Computed values

transition-state theory on HSE06-D3(BJ)//r²SCAN+rVV10 gives the reaction Si3H8(g) → SiH(SiH3)2* + H* (dissociative adsorption) at the two atoms of one dimer (bare Si and bare Si) on otherwise chlorine-covered, 2×1-reconstructed (001) surface of silicon (2.36 nm² surface cell) (remark: r2SCAN+rVV10 missed its lab check on barriers) a lg(r/s⁻¹) per vacant site for reaction from the gas phase at 600 °C and 1 Torr of 4.6, a lg(r/s⁻¹) per vacant site for reaction from the gas phase at 800 °C and 1 Torr of 3.9, a lg(r/s⁻¹) per vacant site for reaction from the gas phase at 1000 °C and 1 Torr of 3.5, a log10 of the first-order rate constant in s⁻¹ for barrier crossing from the adsorbed state at 400 °C of 11.0, a log10 of the first-order rate constant in s⁻¹ for barrier crossing from the adsorbed state at 600 °C of 11.4 and a log10 of the first-order rate constant in s⁻¹ for barrier crossing from the adsorbed state at 800 °C of 11.7.

transition-state theory on r²SCAN+rVV10 gives the etch step (*N)3SiF + HF(g) → (*N)2SiF2 + *NH (HF breaking the Si-N back bond) on non-crystalline Si3N4 with surface concentrations [NH2] = 4.3 nm⁻² and [NH] = 4.3 nm⁻² (cleavage of the 1.78 Å bond of the Si initially coordinated by F at 1.60 Å and N at 1.73, 1.76 and 1.78 Å, cell area 1.16 nm²) (remark: this method missed its lab check on barriers; its edge-sharing tetrahedra may be unusually reactive; one patch of a glass that a learned potential made; one site of one small amorphous model; the surface is metastable, as it has a lower form) a log10 of the rate of passage through the TS in s⁻¹ per free site from the gas-phase reactant at 1 Torr and 250 °C of -1.1, a log10 of the rate of passage through the TS in s⁻¹ per free site from the gas-phase reactant at 1 Torr and 600 °C of 0.3, a base-10 logarithm of the first-order rate constant in s⁻¹ for reaction of the adsorbed reactant at 25 °C of -6.7, a base-10 logarithm of the first-order rate constant in s⁻¹ for reaction of the adsorbed reactant at 250 °C of 1.4 and a base-10 logarithm of the first-order rate constant in s⁻¹ for reaction of the adsorbed reactant at 600 °C of 5.7.

transition-state theory on rev-vdW-DF2//r²SCAN+rVV10 gives the reaction GeH4(g) → GeH3* + H* (dissociative adsorption; GeH3 goes to the Ge rest atom and H to the Ge adatom) at an adatom and the nearest rest atom (bare Ge and bare Ge) on unpassivated Ge(111)-2×2 surface with germanium adatoms (surface cell area 1.66 nm²) (remark: r2SCAN+rVV10 missed its lab check on barriers) a log rate (base 10, s⁻¹ per free site) with the gas at 1 Torr as the initial state, at 300 °C of -3.4, a log rate (base 10, s⁻¹ per free site) with the gas at 1 Torr as the initial state, at 400 °C of -2.5, a log rate (base 10, s⁻¹ per free site) with the gas at 1 Torr as the initial state, at 500 °C of -1.8, a log₁₀ of the first-order rate constant for reaction from the adsorbed state, in s⁻¹, at 300 °C of 3.3, a log₁₀ of the first-order rate constant for reaction from the adsorbed state, in s⁻¹, at 400 °C of 4.4 and a log₁₀ of the first-order rate constant for reaction from the adsorbed state, in s⁻¹, at 500 °C of 5.2.

transition-state theory on ωB97M-V//r²SCAN+rVV10 predicts that the reaction PH3(g) → PH2* + H* (dissociative adsorption; PH2 goes to the Si atom and H to the C atom) at two bonded surface atoms (bare Si and bare C) on otherwise H-passivated 4H-SiC(11-20) (surface cell area 1.07 nm²) (remark: r2SCAN+rVV10 missed its lab check on barriers) has a log rate (base 10, s⁻¹ per free site) with the gas at 1 Torr as the initial state, at 1100 °C of 3.2, a log rate (base 10, s⁻¹ per free site) with the gas at 1 Torr as the initial state, at 1350 °C of 3.2, a log rate (base 10, s⁻¹ per free site) with the gas at 1 Torr as the initial state, at 1600 °C of 3.3, a log₁₀ of the first-order rate constant for reaction from the adsorbed state, in s⁻¹, at 1100 °C of 10.8, a log₁₀ of the first-order rate constant for reaction from the adsorbed state, in s⁻¹, at 1350 °C of 11.2 and a log₁₀ of the first-order rate constant for reaction from the adsorbed state, in s⁻¹, at 1600 °C of 11.5.

transition-state theory on RPBE//r²SCAN+rVV10 predicts that the etch step (*O)3SiF + CH2F2(g) → (*O)2SiF2 + *OCH2F (CH2F2 breaking the Si-O back bond) on amorphous SiO2 with a surface OH density of 4.1 nm⁻² (cleavage of the 1.63 Å bond of the Si initially coordinated by F at 1.58 Å and O at 1.60, 1.61 and 1.63 Å, cell area 1.45 nm²) (remark: r2SCAN+rVV10 missed its lab check on barriers; a lower path may exist; one patch of a glass that a learned potential made; one site of one small amorphous model; the reference surface relaxed to a lower form; the surface is metastable, as it has a lower form) has a log10 of the rate of passage through the TS in s⁻¹ per free site from the gas-phase reactant at 1 Torr and 25 °C of -46.9, a log10 of the rate of passage through the TS in s⁻¹ per free site from the gas-phase reactant at 1 Torr and 250 °C of -25.9 and a log10 of the rate of passage through the TS in s⁻¹ per free site from the gas-phase reactant at 1 Torr and 600 °C of -14.5.

transition-state theory on RPBE//r²SCAN+rVV10 gives the etch step (*Ge)2(*SiH)GeH + H2O(g) → (*Ge)(*SiH)GeH(OH) + *GeH (H2O breaking the Ge-Ge back bond) on Si0.5Ge0.5(100)-2×1 capped with one H per dimer atom (surface unit cell of 1.22 nm²) (remark: r2SCAN+rVV10 missed its lab check on barriers; one random arrangement of the alloy) a lg(r/s⁻¹) per free surface site at 25 °C, starting from the gas at a pressure of 1 Torr of -26.3, a lg(r/s⁻¹) per free surface site at 250 °C, starting from the gas at a pressure of 1 Torr of -14.0 and a lg(r/s⁻¹) per free surface site at 600 °C, starting from the gas at a pressure of 1 Torr of -7.3.

transition-state theory on r²SCAN+rVV10 predicts that the etch step CHF3(g) → CHF2 (on 1 Cu) + F (on 3 Cu) (CHF3 breaking its C-F bond) on uncovered Cu(100) surface (surface unit cell of 1.01 nm²) (remark: not checked against measurements) has a lg(r/s⁻¹) per free surface site at 25 °C, starting from the gas at a pressure of 1 Torr of -17.9, a lg(r/s⁻¹) per free surface site at 250 °C, starting from the gas at a pressure of 1 Torr of -8.7, a lg(r/s⁻¹) per free surface site at 600 °C, starting from the gas at a pressure of 1 Torr of -3.4, a log10 of the first-order rate constant in s⁻¹ for reaction of the adsorbed reactant at 25 °C of -11.4, a log10 of the first-order rate constant in s⁻¹ for reaction of the adsorbed reactant at 250 °C of -0.8 and a log10 of the first-order rate constant in s⁻¹ for reaction of the adsorbed reactant at 600 °C of 4.9.

transition-state theory on r²SCAN+rVV10 gives the ligand transfer F* + TiCl4 → Cl* + TiFCl3, which hands Cl to a top Al atom (originally bonded to 6 F) on α-AlF3(01-12) at its sixfold-coordinated site (surface unit cell of 1.92 nm²) (remark: this method missed its lab check on barriers; a higher saddle may lie on the way; a lower path may exist; the products lie above the transition state) a lg(r/s⁻¹) per free surface site at 350 °C, starting from the gas at a pressure of 1 Torr of 1.5, a log10 of the first-order rate constant in s⁻¹ for reaction of the adsorbed reactant at 150 °C of -3.6, a log10 of the first-order rate constant in s⁻¹ for reaction of the adsorbed reactant at 250 °C of -0.3 and a log10 of the first-order rate constant in s⁻¹ for reaction of the adsorbed reactant at 350 °C of 2.0.